formula, case, functional, remark, result
silicon (111) surface terminated with one OH group per outermost atom, "band of the symmetric C-H stretch of CH3 bonded to Si (3 modes per cell) at the reacting site after the step O-H* + SiMe3(NMe2) → O-SiMe3* + HNMe2, A_cell = 1.2 nm²", rev-vdW-DF2, an idealized termination; the product may have lower forms, bond length averaged over the stretching bonds 1.103 Å
α-cristobalite SiO2(101) with 4.9 single silanols per nm², "band of the O-H stretch of OH bonded to Hf (the 2nd highest in wavenumber of 3 such; one mode per cell) at the reacting site after the step O-Hf(NEtMe)(OH)2* + H2O → O-Hf(OH)3* + HNEtMe (earlier: Hf(NEtMe)4 binds at O-H and loses NEtMe as HNEtMe, then H2O replaces the grafted group's NEtMe with OH, releasing HNEtMe (twice)), 1.6 nm² cell", PBEsol, the product may have lower forms, bond length averaged over the stretching bonds 0.969 Å
amorphous InGaZnO4 slab bearing 6.9 OH per square nanometer of surface, "band of the Ga-O stretch of OH bonded to Ga (the lower in wavenumber of 2 such; one mode per cell) at the reacting site after the step O-H* + AlMe3 → O-AlMe2* + CH4, A_cell = 1.2 nm²", r2SCAN+rVV10, "one small patch, and a learned potential made the glass; the product may have lower forms", bond length averaged over the stretching bonds 1.825 Å; Cartesian force constant of the bonded pair projected onto the bond axis 16.1 eV/Å²
β-Si3N4(0001) with surface densities of 6.0 nm⁻² for NH2 and 6.0 nm⁻² for NH, "band of the C-C stretch of CH2 bonded to C and Si (mixed with the rock of CH3 bonded to C; the higher in wavenumber of 2 such; one mode per cell) at the reacting site after the step N-H* + Si(nPr)Cl3 → N-Si(nPr)Cl2* + HCl, A_cell = 1.5 nm²", r2SCAN+rVV10, the product may have lower forms, bond length averaged over the stretching bonds 1.529 Å; Cartesian force constant of the bonded pair projected onto the bond axis 17.2 eV/Å²; fraction of the band's vibrational character from the assigned motion 50 %
(0001)-oriented α-Al2O3 with a hydroxylated surface (15.3 bridging OH sites/nm²), "band of the antisymmetric Si-C stretch of CH3 bonded to Si (mixed with the Al-O stretch of OH bonded to two Al; rock of CH3 bonded to Si; 2 modes per cell) at the reacting site after the step O-H* + SiMe3(NMe2) → O-SiMe3* + HNMe2, A_cell = 1.4 nm²", r2SCAN+rVV10, the product may have lower forms, bond length averaged over the stretching bonds 1.879 Å; Cartesian force constant of the bonded pair projected onto the bond axis 14.0 eV/Å²; fraction of the band's vibrational character from the assigned motion 50 %
clean Ru(0001), "band of the C-H stretch of CH2 bonded to C and three Ru (the higher in wavenumber of 2 such; one mode per cell) at the reacting site after the step ZnEt* → Zn* + Et* (earlier: ZnEt2 dissociates at its bond to Et), A_cell = 1.0 nm²", rev-vdW-DF2, the product may have lower forms, bond length averaged over the stretching bonds 1.161 Å
"hydroxylated monoclinic HfO2(-111), with 2.3 terminal OH and 2.3 bridging OH per nm²", "band of the antisymmetric Mo-O stretch of O bonded to Hf and Mo (mixed with the bend of OH bonded to two Hf; the lower in wavenumber of 2 such; one mode per cell) at the reacting site after the step O-H* + O-MoO2Cl* → (O)2MoO2* + HCl (earlier: MoO2Cl2 binds at O-H and loses Cl as HCl), 1.3 nm² cell", rev-vdW-DF2, "other bonds also changed, which the equation doesn't show; the product may have lower forms", bond length averaged over the stretching bonds 1.830 Å
bare Mo(110), "band of the symmetric Mo-C stretch of CH2 bonded to three Mo (mixed with the rock of CH2 bonded to three Mo; 2 modes per cell) at the reacting site after the step Me* → CH2* + H* (earlier: Me is adsorbed alone), 1.1 nm² cell", PBEsol, the product may have lower forms, bond length averaged over the stretching bonds 2.197 Å
clean hexagonal La2O3(0001), "band of the symmetric C-H stretch of CH3 bonded to Si (3 modes per cell) at the reacting site after the step SiMe3(NMe2) → SiMe3* + NMe2*, A_cell = 1.2 nm²", PBEsol, the product may have lower forms, bond length averaged over the stretching bonds 1.107 Å